Computed values

At the r²SCAN level, Co transport along the Σ11 (332)/[1$\bar{1}$0] symmetric tilt grain boundary in face-centred cubic Cu (remark: this method missed its lab check) shows an E$_{seg}$ relative to the most stable bulk Cu site (negative = bound) of 0.00 eV.